Calculations on CSnY2 [R-3m] with DFT-r2SCAN yield an electrons per atom (filled shells, Y 4d) of 1.9, an electrons per atom (filled shells, Sn 5s) of 1.5, a band centre from the Fermi level (filled shells, Sn 5s) of -6.96 eV, an electrons per atom (filled shells, Sn 5p) of 2.8, a band centre from the Fermi level (filled shells, Sn 5p) of -1.83 eV and an electrons per atom (filled shells, C 2p) of 3.4.
Calculations on Cl4MgNa2 [Pbam] with DFT-r2SCAN yield an electrons per atom (filled shells, Cl 3p) of 5.8 and a band centre from the valence band top (filled shells, Cl 3p) of -1.17 eV.